DFT results

compound  symmetry  case  method  remark  result
(Be, Si)-codoped w-GaN with Be on 16.7% and Si on 16.7% of cation sites  -  zero pressure, one Ga₃₂Be₈Si₈N₄₈ SQS, single-domain state  HSE06  not checked against measurements  piezoelectric constant e33 0.62 C/m²; piezoelectric constant e31 -0.23 C/m²; piezoelectric constant e15 -0.16 C/m²; piezoelectric constant e31,f of a clamped film -0.37 C/m²
gas-phase dissociation V(OMe)2 → V(OMe) + OCH3  -  -  CCSD(T)//ωB97X-D3(BJ)  not checked against measurements  bond dissociation energy at 0 K 5.10 eV
polar orthorhombic (Pca21) HfO2 with La on 12.5% of the cation sites, Ti on 6.25% of the cation sites and compensating vacancies on 3.12% of the O sites  -  stress-free, one quasi-random Hf26La4Ti2O62 cell, single domain, axis 1 the long one and 3 along the polarization as counted from fluorite  r2SCAN+rVV10  not checked against measurements; the polar phase is strongly distorted; uncertain, as one strain is very soft; functionals disagree widely  piezoelectric constant d33 -3.0 pm/V
α-quartz silica  -  substitutional Os impurity at the Si site (Os_{Si}), total magnetization (μB): 2 for q = 0, 3 for q = -1, metastable minimum for q = 0  r²SCAN  such values missed their lab check  emission width at 0 K (electron capture at charge 0) 0.62 eV; emission width at 0 K (hole capture at charge -1) 0.59 eV
Ar–Fe pair (neutral atoms, isolated)  -  lowest-energy electronic solution found, head-on encounter, energy as ECM  scalar-relativistic r2SCAN  not checked against measurements  distance of closest approach (at 1 eV) 2.039 Å; distance of closest approach (at 3 eV) 1.768 Å; distance of closest approach (at 10 eV) 1.470 Å; distance of closest approach (at 30 eV) 1.200 Å; distance of closest approach (at 100 eV) 0.907 Å; distance of closest approach (at 300 eV) 0.693 Å
Mn substituting for Al at the Σ3 (111)[11̄0] symmetric tilt grain boundary in CsCl-type NiAl  -  solute coverage of 7.04 nm⁻²  LDA + Landauer transport  the same calculation in r2SCAN missed its lab check on pure metals' clean boundaries; what a magnetic solute adds depends strongly on the functional; may not be converged  specific resistance added to the clean boundary's 0.703 fΩ m²; specific resistance 1.38 fΩ m²; mean electron reflection probability 60.0 %; Landauer conductance per area 0.4345 ×10¹⁵ S/m²
gaseous V(NH2)3⁻  -  quartet, anion of: triamidovanadium  ωB97X-D3(BJ)  -  zero-point energy 1.937 eV
titanium ruthenium germanide (TiRuGe)  Ima2  r2SCAN-relaxed structure, c < a < b  r2SCAN with spin–orbit coupling  -  product ρλ of resistivity and mean free path (constant mean free path, along a) 24.1 ×10⁻¹⁶ Ω m²; product ρλ of resistivity and mean free path (constant mean free path, along b) 84.1 ×10⁻¹⁶ Ω m²; product ρλ of resistivity and mean free path (constant mean free path, along c) 58.9 ×10⁻¹⁶ Ω m²; product ρλ of resistivity and mean free path (constant mean free path, from the conductivity's mean over directions) 42.6 ×10⁻¹⁶ Ω m²
F_O defect in a-In-Ga-Zn-O with a cation ratio of In:Ga:Zn = 2:1:1  -  relative to half a molecule each of F₂ and O₂, electron chemical potential at the CBM, O site with original nearest neighbours Ga at 1.86, 1.90 Å and In at 2.05 Å  r²SCAN  a learned potential made the glass; not checked against measurements; one site in one model; includes a lasting rearrangement of the glass  formation energy (charge -1) -0.34 eV
clean Mo(110)  -  C atom (bonded to 3 H and C) of intact adsorbed Si(nPr)Cl3, θ = 0.89 nm⁻²  PBEsol ΔSCF on r2SCAN+rVV10 geometries  its lab check passed, but had no case like this; at best metastable, as a reacted form is lower  core-level C 1s binding energy (from the Fermi level, calibrated to one measured line) 284.76 eV
hydroxylated α-Al2O3(0001), with 15.3 bridging OH per nm²  -  band of the O-H stretch of hydrogen-bonded OH bonded to two Al (the lower in wavenumber of 2 such; one mode per cell) at the reacting site after the step O-H* + SiMe3(NMe2) → O-SiMe3* + HNMe2, 1.4 nm² cell  r2SCAN+rVV10  such values missed their lab check in r2SCAN+rVV10; the product may have lower forms; rough for a hydrogen-bonded group  anharmonic wavenumber (Morse estimate) 3499 cm-1
an isolated pair of neutral Ti and Ru atoms  -  lowest electronic state found, spin-unrestricted  scalar-relativistic r2SCAN  spin-contaminated, so the true ground state's may differ  net number of unpaired spins (0.45 Å apart) 0.00; net number of unpaired spins (0.5 Å apart) 0.00
amorphous In-Ga-Zn-O (In:Ga:Zn = 4:1:1)  -  O atom (bonded to 3 In and 1 Ga; 3.99 Å from the defect) at interstitial H (charge -1; as a hydroxyl; nearest metals In at 2.4 Å, In at 2.5 Å, In at 2.8 Å, In at 2.9 Å and In at 2.9 Å)  HSE06 on r2SCAN geometries  such values missed their lab check; a learned potential made the glass; it may ionize in a larger cell; metals trap two of the electrons, and in HSE06 such forms are almost never as stable as charge +1; includes a lasting rearrangement of the glass  quadrupole coupling C_Q of ¹⁷O 2.34 MHz
a-In-Zn-O (cation ratio In:Zn = 1:3)  -  O atom (neighbours Zn at 1.95 Å (which has 5 O), Zn at 1.96 Å (4 O), Zn at 1.97 Å (5 O), Zn at 1.97 Å (4 O)), pristine, quenched model 2  HSE06 ΔSCF on r2SCAN geometries  not checked against measurements; a learned potential made the glass  core-level O 1s binding-energy shift (relative to its element's mean in the defect-free film) 0.11 eV
amorphous In-Ga-Zn oxide (In:Ga:Zn = 1:3:6)  -  O atom (bonded to 4 Zn; 2.96 Å from the defect) at an O vacancy (charge +2; the missing O was bonded to 4 Zn; nearest metals Zn at 2.2 Å, Zn at 2.3 Å, Zn at 2.5 Å, Zn at 2.6 Å and Zn at 2.7 Å)  r²SCAN  such values missed their lab check; a learned potential made the glass  quadrupole coupling C_Q of ¹⁷O 3.29 MHz; field-gradient asymmetry η 0.84
gas-phase dissociative ionization e⁻ + GeCl2(OEt) → GeCl(OEt)⁺ + Cl + 2 e⁻  -  -  ωB97M-V//ωB97X-D3(BJ)  not checked against measurements  thermochemical threshold energy at 0 K 11.34 eV
Si-site S in the (112)[11̄0] symmetric tilt GB of MoSi₂ (C11b)  -  solute coverage of 1.22 nm⁻²  r²SCAN  -  shortest S-Si distance 2.12 Å; shortest S-Mo distance 2.46 Å; Bader charge of the S solute -1.28 e; expansion normal to the boundary, relative to the clean one -0.01 Å
amorphous In-Ga-Zn-O (In:Ga:Zn = 3:1:1)  -  O atom (bonded to 2 In, 1 Ga and 1 Zn; 3.87 Å from the defect) at interstitial H (charge -1; as a hydroxyl; nearest metals Zn at 2.3 Å, Zn at 2.4 Å, Ga at 2.5 Å, Ga at 2.6 Å and In at 2.6 Å)  r²SCAN  such values missed their lab check; a learned potential made the glass; it may ionize in a larger cell; metals trap two of the electrons, and in HSE06 such forms are almost never as stable as charge +1  quadrupole coupling C_Q of ¹⁷O 1.88 MHz; field-gradient asymmetry η 0.68
OH adsorbed on the (110) facet of Mo₅Si₃ with Si as the terminating layer  -  -  RPBE//rev-vdW-DF2  the same calculation in rev-vdW-DF2 missed its lab check  formation energy (against H2O(g) and H2(g)) -0.59 eV
bond scission of adsorbed AlHCl₂ that gives AlHCl* and Cl* on copper (111)  -  -  harmonic transition-state theory on r2SCAN+rVV10//rev-vdW-DF2  the same calculation in rev-vdW-DF2 missed its lab check on barriers  log10 of the forward rate constant in s⁻¹ (200 °C) 9.6; log10 of the forward rate constant in s⁻¹ (300 °C) 10.1; log10 of the forward rate constant in s⁻¹ (400 °C) 10.5; log10 of the backward rate constant in s⁻¹ (300 °C, per site at unit coverages) 11.7; log10 of the reaction probability per collision from the gas (300 °C) 0.0
W(NtBu)2(NMe2)2 adsorbed on TiN(111), with a full layer of O in the places of the next N, and H on one O in three  -  coverage 0.62 per nm², intact  rev-vdW-DF2  not checked against measurements; an idealized termination; at best metastable, as a reacted form is lower in r2SCAN+rVV10  adsorption energy (negative if bound) -1.14 eV
4H-silicon carbide  -  N interstitial (Nᵢ), 4H polytype, charge state +1, C1 symmetry, close to Cs  RPBE at r2SCAN's lattice  -  bond length N-C (at the defect) 1.330 Å
TiCpCl3 adsorbed on Si-terminated C54-TiSi2(111) precovered with 7.3 CH3 per nm²  -  A = 1.36 nm²  optB88-vdW//rev-vdW-DF2  the same calculation in rev-vdW-DF2 missed its lab check on clean surfaces; the surface itself rearranges; the layer rearranges into a lower form than its reference; may include a further rebuilding of the surface  adsorption energy (negative if bound) -0.83 eV; change in adsorption energy from the clean surface (positive if weaker) -0.12 eV
low-density a-InGaZnO₄ model with ρ = 5.24 g·cm⁻³  -  H atom (of a hydroxyl; nearest O at 0.982 and 1.92 Å; its O has Ga at 1.84 Å (which has 4 O), Zn at 2.00 Å (4 O)) at interstitial H (charge +1; as a hydroxyl; nearest metals Ga at 2.3 Å, Zn at 2.6 Å, Zn at 2.8 Å, Ga at 3.3 Å and In at 3.5 Å)  LAK on r2SCAN geometries  such values missed their lab check, which had only other elements; a learned potential made the glass  quadrupole coupling C_Q of ²H 0.242 MHz; field-gradient asymmetry η 0.11
hydroxylated monoclinic ZrO2(-111), with 4.5 bridging OH per nm²  -  reaction O-H* + MoO2Cl2 → O-MoO2Cl* + HCl (first ligand exchange), 1.33 nm² cell  transition-state theory on HSE06-D3(BJ)//r2SCAN+rVV10  r2SCAN+rVV10 missed its lab check on barriers  log10 of the rate constant of crossing the barrier in s⁻¹ (from the adsorbed state, 100 °C) 5.7; log10 of the rate constant of crossing the barrier in s⁻¹ (from the adsorbed state, 200 °C) 7.2; log10 of the rate constant of crossing the barrier in s⁻¹ (from the adsorbed state, 300 °C) 8.1; log10 of the rate constant of crossing the barrier in s⁻¹ (from the adsorbed state, 400 °C) 8.8
tetragonal pentatungsten trisilicide  -  -  TASK  not checked against measurements  ballistic conductance per area (across the (001) plane) 0.419 ×10¹⁵ S/m²; ballistic conductance per area (across the (100) plane) 0.487 ×10¹⁵ S/m²; ballistic conductance per area (across the (110) plane) 0.463 ×10¹⁵ S/m²; ballistic conductance per area (across the (101) plane) 0.446 ×10¹⁵ S/m²; ballistic conductance per area (across the (111) plane) 0.453 ×10¹⁵ S/m²; ballistic conductance per area (mean over all planes) 0.467 ×10¹⁵ S/m²
platinum  Fm3̄m  freestanding 0.78 nm thick membrane with (100) surface orientation, made, 4-layer slab  RPBE on rescaled PBEsol geometries  -  density of states at the Fermi level 1.97 states/(eV atom)
wurtzite AlN with Sr on 4.17% of the cation sites and Zr on 4.17% of the cation sites  -  stress-free, one quasi-random Al44Sr2Zr2N48 cell  PBEsol  -  static permittivity perpendicular to c (at fixed strain) 9.08; static permittivity along c (at fixed strain) 11.70
monoclinic HfO2  P21/c  N on O's site, charge 0, spin 1/2, on the O site with 3 Hf at a mean 2.08 Å, about C1 symmetry, nucleus: Hf with 6 O at 2.05 to 2.27 Å and 1 N at 2.11 Å, 2.11 Å from the atom with the most spin  r2SCAN on HSE06 geometries  this charge is never the stable one  net spin on the atom (in its Voronoi cell) 0.003 electrons
Te-substituted InP (F-43m, 1.56% Te occupancy on the P site, 3.1×10²⁰ cm⁻³)  -  ordered doping with neutral centers, lattice parameters constrained to undoped r2SCAN+rVV10 values, excluding spin-orbit coupling  r²SCAN  not checked against measurements; the sampled k-points may miss some valleys  Fermi level above the conduction band edge (undoped host with as many electrons in jellium) 0.819 eV
MgO with the sodium chloride structure  -  epitaxial (111) film, +1% in-plane biaxial strain, R3̄m symmetry  r2SCAN+rVV10  not checked against measurements  mean bond length of Mg 2.105 Å; shortest bond of Mg 2.105 Å; effective coordination number of Mg 6; largest displacement of Mg from its ideal site 0.00 Å; largest displacement of O from its ideal site 0.00 Å
Ru(cyclo[CH2CHCHCHCHCH]) adsorbed on Ru(10-15)  -  -  r2SCAN+rVV10//rev-vdW-DF2  the same calculation in rev-vdW-DF2 missed its lab check  formation energy (against Ru(s), CH4(g) and H2(g)) 4.62 eV